Formula & Case & Method & Remark & Result \\
\hline
tetragonal (P42/nmc) HfO2 doped with 6.25 at.% Sn (cation basis) & on a (001) polar-phase template at 0% epitaxial strain, in its own energetically favored orientation, one Hf30Sn2O64 quasirandom configuration & r2SCAN+rVV10 & the tetragonal cell is distorted, and is tetragonal only on average & effective coordination number of Sn 5.9; mean bond length of Sn 2.051 Å; effective coordination number of Hf 6.4; mean bond length of Hf 2.124 Å; effective coordination number of O 3.2; mean bond length of O 2.119 Å \\
m-phase ZrO2 (P21/c) with a tin content of 6.25% of all cations & on a (001) polar-phase template at +2% epitaxial strain, in its own energetically favored orientation, one Zr30Sn2O64 quasirandom configuration & r2SCAN+rVV10 & - & effective coordination number of Sn 6.2; mean bond length of Sn 2.097 Å; effective coordination number of Zr 6.6; mean bond length of Zr 2.139 Å; effective coordination number of O 3.4; mean bond length of O 2.139 Å \\